When F(ads) on CoSi(100), Co/Si-terminated is calculated with detailed balance with unit sticking on rev-vdW-DF2 (remark: this method missed its lab check on binding energies), the log10 of the thermal desorption rate constant k_des in s⁻¹ at 200 °C is -38.5, the log10 of the thermal desorption rate constant k_des in s⁻¹ at 300 °C is -29.3 and the log10 of the thermal desorption rate constant k_des in s⁻¹ at 400 °C is -22.8.
When H2 adsorbed on the Ru(0001) surface is calculated with detailed balance with unit sticking on RPBE//rev-vdW-DF2 (remark: the same calculation in rev-vdW-DF2 missed its lab check on binding energies), the log10 of the thermal desorption rate constant k_des in s⁻¹ at 200 °C is 11.6, the log10 of the thermal desorption rate constant k_des in s⁻¹ at 300 °C is 12.0 and the log10 of the thermal desorption rate constant k_des in s⁻¹ at 400 °C is 12.3.
We ran detailed balance with unit sticking on rev-vdW-DF2 on Ti(N(CH3)2)4 adsorbed on Al-terminated γ-TiAl(110) (remark: this method missed its lab check on binding energies) and found that its log10 of the thermal desorption rate constant k_des in s⁻¹ at 200 °C is 6.8, its log10 of the thermal desorption rate constant k_des in s⁻¹ at 300 °C is 9.5 and its log10 of the thermal desorption rate constant k_des in s⁻¹ at 400 °C is 11.3.
We ran detailed balance with unit sticking on r²SCAN+rVV10//rev-vdW-DF2 on SiF2I2 on the Si-terminated PtSi(011) surface (axes b < a < c) (remark: the same calculation in rev-vdW-DF2 missed its lab check on binding energies) and found that its log10 of the thermal desorption rate constant k_des in s⁻¹ at 200 °C is 11.8, its log10 of the thermal desorption rate constant k_des in s⁻¹ at 300 °C is 12.7 and its log10 of the thermal desorption rate constant k_des in s⁻¹ at 400 °C is 13.2.
We ran detailed balance with unit sticking on rev-vdW-DF2 on the CoCl2 adsorbate on the Co/Si-terminated CoSi2(110) facet (remark: this method missed its lab check on binding energies) and found that its log10 of the thermal desorption rate constant k_des in s⁻¹ at 200 °C is -18.9, its log10 of the thermal desorption rate constant k_des in s⁻¹ at 300 °C is -12.5 and its log10 of the thermal desorption rate constant k_des in s⁻¹ at 400 °C is -8.1.
We ran detailed balance with unit sticking on rev-vdW-DF2 on CH3OH adspecies on the Al termination of RuAl(100) (remark: this method missed its lab check on binding energies) and found that its log10 of the thermal desorption rate constant k_des in s⁻¹ at 200 °C is 8.7, its log10 of the thermal desorption rate constant k_des in s⁻¹ at 300 °C is 9.9 and its log10 of the thermal desorption rate constant k_des in s⁻¹ at 400 °C is 10.8.
When CH3NCH2 on tetragonal MoSi2(112) with Si termination is calculated with detailed balance with unit sticking on RPBE//rev-vdW-DF2 (remark: the same calculation in rev-vdW-DF2 missed its lab check on binding energies), the log10 of the thermal desorption rate constant k_des in s⁻¹ at 200 °C is 9.7, the log10 of the thermal desorption rate constant k_des in s⁻¹ at 300 °C is 11.1 and the log10 of the thermal desorption rate constant k_des in s⁻¹ at 400 °C is 12.0.
When SiCl4 adsorbed on the Mo(321) surface is calculated with detailed balance with unit sticking on r²SCAN+rVV10//rev-vdW-DF2 (remark: the same calculation in rev-vdW-DF2 missed its lab check on binding energies; some starts fell apart, so it may be short-lived), the log10 of the thermal desorption rate constant k_des in s⁻¹ at 200 °C is 6.6, the log10 of the thermal desorption rate constant k_des in s⁻¹ at 300 °C is 8.1 and the log10 of the thermal desorption rate constant k_des in s⁻¹ at 400 °C is 9.1.
When WOI3 on tetragonal WSi2(112) with Si termination is calculated with detailed balance with unit sticking on rev-vdW-DF2 (remark: this method missed its lab check on binding energies; the surface itself rearranges; some starts fell apart, so it may be short-lived), the log10 of the thermal desorption rate constant k_des in s⁻¹ at 200 °C is -20.0, the log10 of the thermal desorption rate constant k_des in s⁻¹ at 300 °C is -13.2 and the log10 of the thermal desorption rate constant k_des in s⁻¹ at 400 °C is -8.4.
We ran detailed balance with unit sticking on optB88-vdW//rev-vdW-DF2 on SiH3F adsorbed on Ni/Si-terminated NiSi(111) (remark: the same calculation in rev-vdW-DF2 missed its lab check on binding energies) and found that its log10 of the thermal desorption rate constant k_des in s⁻¹ at 200 °C is 11.7, its log10 of the thermal desorption rate constant k_des in s⁻¹ at 300 °C is 12.1 and its log10 of the thermal desorption rate constant k_des in s⁻¹ at 400 °C is 12.4.
When Al(N(CH3)2)2Cp adsorbed on the Al/Rh-terminated RhAl(110) surface is calculated with detailed balance with unit sticking on rev-vdW-DF2 (remark: this method missed its lab check on binding energies; some starts fell apart, so it may be short-lived), the log10 of the thermal desorption rate constant k_des in s⁻¹ at 200 °C is -8.3, the log10 of the thermal desorption rate constant k_des in s⁻¹ at 300 °C is -3.0 and the log10 of the thermal desorption rate constant k_des in s⁻¹ at 400 °C is 0.6.
When cyclo[CH(CH2CH3)CH2CH2CH2CH2] adsorbed on Ni(111) is calculated with detailed balance with unit sticking on optB88-vdW//rev-vdW-DF2 (remark: the same calculation in rev-vdW-DF2 missed its lab check on binding energies), the log10 of the thermal desorption rate constant k_des in s⁻¹ at 200 °C is 7.4, the log10 of the thermal desorption rate constant k_des in s⁻¹ at 300 °C is 8.9 and the log10 of the thermal desorption rate constant k_des in s⁻¹ at 400 °C is 10.0.
When CH2CCH2 adsorbed on the Co(0001) surface is calculated with detailed balance with unit sticking on RPBE//rev-vdW-DF2 (remark: the same calculation in rev-vdW-DF2 missed its lab check on binding energies; the program warned about an electronic state), the log10 of the thermal desorption rate constant k_des in s⁻¹ at 200 °C is 10.8, the log10 of the thermal desorption rate constant k_des in s⁻¹ at 300 °C is 11.9 and the log10 of the thermal desorption rate constant k_des in s⁻¹ at 400 °C is 12.6.
When TaI3 adspecies on the Al termination of Al3Ta(110) is calculated with detailed balance with unit sticking on rev-vdW-DF2 (remark: this method missed its lab check on binding energies), the log10 of the thermal desorption rate constant k_des in s⁻¹ at 200 °C is -30.9, the log10 of the thermal desorption rate constant k_des in s⁻¹ at 300 °C is -22.3 and the log10 of the thermal desorption rate constant k_des in s⁻¹ at 400 °C is -16.3.
We ran detailed balance with unit sticking on r²SCAN+rVV10//rev-vdW-DF2 on CH3CHCH2 adsorbed on the Rh(111) surface (remark: the same calculation in rev-vdW-DF2 missed its lab check on binding energies; the slab's lower magnetic state isn't used) and found that its log10 of the thermal desorption rate constant k_des in s⁻¹ at 200 °C is 1.1, its log10 of the thermal desorption rate constant k_des in s⁻¹ at 300 °C is 3.8 and its log10 of the thermal desorption rate constant k_des in s⁻¹ at 400 °C is 5.7.
We ran detailed balance with unit sticking on r²SCAN+rVV10//rev-vdW-DF2 on SiO adsorbate on the silicon-terminated (111) face of TiSi2 in the C54 structure (remark: the same calculation in rev-vdW-DF2 missed its lab check on binding energies) and found that its log10 of the thermal desorption rate constant k_des in s⁻¹ at 200 °C is -9.9, its log10 of the thermal desorption rate constant k_des in s⁻¹ at 300 °C is -5.3 and its log10 of the thermal desorption rate constant k_des in s⁻¹ at 400 °C is -2.0.
We ran detailed balance with unit sticking on r²SCAN+rVV10//rev-vdW-DF2 on cyclo[CH(SiH3)CHCHCHCH] adsorbed on Ni-terminated δ-Ni2Si(100) (axes b < a < c) (remark: the same calculation in rev-vdW-DF2 missed its lab check on binding energies) and found that its log10 of the thermal desorption rate constant k_des in s⁻¹ at 200 °C is -17.5, its log10 of the thermal desorption rate constant k_des in s⁻¹ at 300 °C is -11.0 and its log10 of the thermal desorption rate constant k_des in s⁻¹ at 400 °C is -6.5.
We ran detailed balance with unit sticking on optB88-vdW//rev-vdW-DF2 on NbI4 adsorbed on Si-terminated NbSi2(10-12) (remark: the same calculation in rev-vdW-DF2 missed its lab check on binding energies; the surface itself rearranges) and found that its log10 of the thermal desorption rate constant k_des in s⁻¹ at 200 °C is -22.3, its log10 of the thermal desorption rate constant k_des in s⁻¹ at 300 °C is -15.2 and its log10 of the thermal desorption rate constant k_des in s⁻¹ at 400 °C is -10.3.
When N2H4 adsorbed on the Ir(211) surface is calculated with detailed balance with unit sticking on RPBE//rev-vdW-DF2 (remark: the same calculation in rev-vdW-DF2 missed its lab check on binding energies), the log10 of the thermal desorption rate constant k_des in s⁻¹ at 200 °C is 4.9, the log10 of the thermal desorption rate constant k_des in s⁻¹ at 300 °C is 7.0 and the log10 of the thermal desorption rate constant k_des in s⁻¹ at 400 °C is 8.4.
When CH3CH2CH3 adsorbed on Si-terminated IrSi(011) (axes b < a < c) is calculated with detailed balance with unit sticking on rev-vdW-DF2 (remark: this method missed its lab check on binding energies), the log10 of the thermal desorption rate constant k_des in s⁻¹ at 200 °C is 11.7, the log10 of the thermal desorption rate constant k_des in s⁻¹ at 300 °C is 12.2 and the log10 of the thermal desorption rate constant k_des in s⁻¹ at 400 °C is 12.5.
When single-atom F adsorbate on the W(110) facet is calculated with detailed balance with unit sticking on r²SCAN+rVV10//rev-vdW-DF2 (remark: the same calculation in rev-vdW-DF2 missed its lab check on binding energies), the log10 of the thermal desorption rate constant k_des in s⁻¹ at 200 °C is -38.3, the log10 of the thermal desorption rate constant k_des in s⁻¹ at 300 °C is -29.1 and the log10 of the thermal desorption rate constant k_des in s⁻¹ at 400 °C is -22.7.
We ran detailed balance with unit sticking on r²SCAN+rVV10//rev-vdW-DF2 on SiCl3CH3 adsorbed on Si-terminated NiSi2(111) (remark: the same calculation in rev-vdW-DF2 missed its lab check on binding energies) and found that its log10 of the thermal desorption rate constant k_des in s⁻¹ at 200 °C is 12.2, its log10 of the thermal desorption rate constant k_des in s⁻¹ at 300 °C is 12.7 and its log10 of the thermal desorption rate constant k_des in s⁻¹ at 400 °C is 13.1.
We ran detailed balance with unit sticking on rev-vdW-DF2 on the CH3NCH2 adsorbate on the Al/Ir-terminated IrAl(110) facet (remark: this method missed its lab check on binding energies) and found that its log10 of the thermal desorption rate constant k_des in s⁻¹ at 200 °C is 1.4, its log10 of the thermal desorption rate constant k_des in s⁻¹ at 300 °C is 4.3 and its log10 of the thermal desorption rate constant k_des in s⁻¹ at 400 °C is 6.3.
We ran detailed balance with unit sticking on r²SCAN+rVV10//rev-vdW-DF2 on surface-bound I atom on Si-terminated Mo3Si(110) (remark: the same calculation in rev-vdW-DF2 missed its lab check on binding energies) and found that its log10 of the thermal desorption rate constant k_des in s⁻¹ at 200 °C is -12.9, its log10 of the thermal desorption rate constant k_des in s⁻¹ at 300 °C is -8.3 and its log10 of the thermal desorption rate constant k_des in s⁻¹ at 400 °C is -5.0.
When surface-bound CH4 on (210)-oriented HfSi (silicon termination, axial lengths b < c < a) is calculated with detailed balance with unit sticking on optB88-vdW//rev-vdW-DF2 (remark: the same calculation in rev-vdW-DF2 missed its lab check on binding energies), the log10 of the thermal desorption rate constant k_des in s⁻¹ at 200 °C is 11.3, the log10 of the thermal desorption rate constant k_des in s⁻¹ at 300 °C is 11.7 and the log10 of the thermal desorption rate constant k_des in s⁻¹ at 400 °C is 12.0.
When (CH3)3CNH2 adspecies on the Si termination of TaSi2(10-12) is calculated with detailed balance with unit sticking on rev-vdW-DF2 (remark: this method missed its lab check on binding energies), the log10 of the thermal desorption rate constant k_des in s⁻¹ at 200 °C is 5.9, the log10 of the thermal desorption rate constant k_des in s⁻¹ at 300 °C is 7.8 and the log10 of the thermal desorption rate constant k_des in s⁻¹ at 400 °C is 9.2.
When AlH(CH3)Cl adsorbed on Al/Ni-terminated NiAl(110) is calculated with detailed balance with unit sticking on optB88-vdW//rev-vdW-DF2 (remark: the same calculation in rev-vdW-DF2 missed its lab check on binding energies), the log10 of the thermal desorption rate constant k_des in s⁻¹ at 200 °C is -1.9, the log10 of the thermal desorption rate constant k_des in s⁻¹ at 300 °C is 1.4 and the log10 of the thermal desorption rate constant k_des in s⁻¹ at 400 °C is 3.7.
When CH3CH2CH3 on the Ru/Si-terminated CsCl-type RuSi(110) surface is calculated with detailed balance with unit sticking on rev-vdW-DF2 (remark: this method missed its lab check on binding energies), the log10 of the thermal desorption rate constant k_des in s⁻¹ at 200 °C is 11.6, the log10 of the thermal desorption rate constant k_des in s⁻¹ at 300 °C is 12.2 and the log10 of the thermal desorption rate constant k_des in s⁻¹ at 400 °C is 12.6.
We ran detailed balance with unit sticking on optB88-vdW//rev-vdW-DF2 on Al(N(CH3)2)3* on Al-terminated Al3Ti(110) (remark: the same calculation in rev-vdW-DF2 missed its lab check on binding energies) and found that its log10 of the thermal desorption rate constant k_des in s⁻¹ at 200 °C is -8.3, its log10 of the thermal desorption rate constant k_des in s⁻¹ at 300 °C is -3.4 and its log10 of the thermal desorption rate constant k_des in s⁻¹ at 400 °C is 0.0.